{"formula": "Cr3Si-type Nb3Si", "xc": "r²SCAN+SOC", "density of states within about 0.4 eV of the Fermi level [states/eV per atom]": 1.018}
{"formula": "B2 ruthenium aluminide", "case": "point defect Mg_Ru, 1-in-32 replacement", "xc": "DFT-PBEsol", "density of states within about 0.4 eV of the Fermi level [states/eV per atom]": 0.733}
{"formula": "ScPt2Ag", "sg": "I4/mmm, tetragonal", "case": "point defect Cu_Ag, 1-in-8 replacement", "xc": "r²SCAN+SOC", "density of states within about 0.4 eV of the Fermi level [states/eV per atom]": 0.329}
{"formula": "IrNi3Si2", "sg": "Pmc21, orthorhombic", "case": "neutral point defect V_Si (next to 4 Ir and 5 Ni), 24-atom supercell", "xc": "DFT-r2SCAN", "density of states within about 0.4 eV of the Fermi level [states/eV per atom]": 0.606}
{"formula": "hexagonal molybdenum phosphide", "case": "point defect F_P, with 25% fluorine", "xc": "DFT-PBEsol", "density of states within about 0.4 eV of the Fermi level [states/eV per atom]": 0.524}
{"formula": "ScZnGa5", "sg": "P4/mmm", "case": "neutral B interstitial, 28-atom cell", "xc": "DFT-r2SCAN", "density of states within about 0.4 eV of the Fermi level [states/eV per atom]": 0.334}
{"formula": "Ca2Au3Sn2", "sg": "C2/m", "case": "neutral Ca-on-Au antisite (3-fold site), 42-atom cell", "xc": "HSE12s", "density of states within about 0.4 eV of the Fermi level [states/eV per atom]": 0.278}
{"formula": "AlB3P4", "sg": "R3m, rhombohedral", "xc": "DFT-PBEsol", "density of states within about 0.4 eV of the Fermi level [states/eV per atom]": 0.128}
{"formula": "Hf8CN5", "sg": "P1, triclinic", "case": "point defect P_N (site 4 of 5), 1-in-10 replacement", "xc": "DFT-PBEsol", "density of states within about 0.4 eV of the Fermi level [states/eV per atom]": 0.467}
{"formula": "TiPdZnAl", "sg": "F-43m, cubic", "case": "neutral point defect V_Al, 32-atom supercell", "xc": "r²SCAN+SOC", "density of states within about 0.4 eV of the Fermi level [states/eV per atom]": 0.410}
{"formula": "Cu3Sn", "sg": "P63/mmc, hexagonal", "case": "point defect Au_Sn, 1-in-6 replacement", "xc": "DFT-PBEsol", "density of states within about 0.4 eV of the Fermi level [states/eV per atom]": 0.294}
{"formula": "Pd7Te", "sg": "Fm-3m, cubic", "xc": "HSE12s", "density of states within about 0.4 eV of the Fermi level [states/eV per atom]": 0.921}
{"formula": "Mg3Rh2PdIn3", "sg": "P-62m", "xc": "DFT-PBEsol", "density of states within about 0.4 eV of the Fermi level [states/eV per atom]": 0.441}
{"formula": "ScCu9In2", "sg": "C2/m", "case": "neutral H interstitial, 36-atom cell", "xc": "optB88-vdW", "density of states within about 0.4 eV of the Fermi level [states/eV per atom]": 0.440}
{"formula": "SrY2Sn9", "sg": "P4/mmm", "xc": "DFT-PBEsol", "density of states within about 0.4 eV of the Fermi level [states/eV per atom]": 0.471}
{"formula": "La2Ni2Zn", "sg": "Immm", "case": "neutral Zn vacancy, 30-atom cell", "xc": "DFT-HSE06", "density of states within about 0.4 eV of the Fermi level [states/eV per atom]": 0.589}
{"formula": "La4Ni3Bi8", "sg": "P-4m2, tetragonal", "xc": "GAM", "density of states within about 0.4 eV of the Fermi level [states/eV per atom]": 0.781}
{"formula": "Sr2AgCu3Sb4", "sg": "P-4m2, tetragonal", "case": "neutral point defect V_Sb (site 1 of 3), 30-atom supercell", "xc": "DFT-HSE06", "density of states within about 0.4 eV of the Fermi level [states/eV per atom]": 0.249}
{"formula": "Pd3Te8", "sg": "R-3, rhombohedral", "xc": "DFT-HSE06", "density of states within about 0.4 eV of the Fermi level [states/eV per atom]": 0.413}
{"formula": "Ba4La3YTe8", "sg": "R-3m, rhombohedral", "xc": "DFT-r2SCAN", "density of states within about 0.4 eV of the Fermi level [states/eV per atom]": 0.526}
{"formula": "SrAsF", "sg": "Cmcm, orthorhombic", "xc": "DFT-r2SCAN", "density of states within about 0.4 eV of the Fermi level [states/eV per atom]": 0.157}
{"formula": "Zr3CuAl3Ge2", "sg": "P-62m, hexagonal", "xc": "HISS", "density of states within about 0.4 eV of the Fermi level [states/eV per atom]": 0.240}
{"formula": "Ta4SnC2As", "sg": "P-6m2, hexagonal", "xc": "DFT-HSE06", "density of states within about 0.4 eV of the Fermi level [states/eV per atom]": 0.327}
{"formula": "Ta15Nb", "sg": "Cmmm, orthorhombic", "case": "point defect Ti_Ta (site 2 of 7), 1-in-45 replacement", "xc": "DFT-PBEsol", "density of states within about 0.4 eV of the Fermi level [states/eV per atom]": 1.345}